First-principles data

compound, space group, system, method, ΔE_ads of undissociated H2O at the r²SCAN level [eV]
Hg3In (1 1 1), Pm-3m, -, r2SCAN meta-GGA, -0.18
Mn3Co3Ga2 (11-20), R3m, -, r2SCAN meta-GGA, -0.53
NbGe2, P6222, (11-21) surface, r2SCAN meta-GGA, -0.95
ScIn2 (0 1 0), Cmmm, -, r2SCAN meta-GGA, -0.90
Ni2ZrGe, P63/mmc, (10-12) surface, r2SCAN meta-GGA, -1.14
SrGaSn (10-14), P6_3/mmc, -, r2SCAN meta-GGA, -0.79
CeRuB2 (1 0 1), Pnma, -, r2SCAN meta-GGA, -0.89
Ta2W5Mo5 (0 0 1), C2/m, -, r2SCAN meta-GGA, -0.79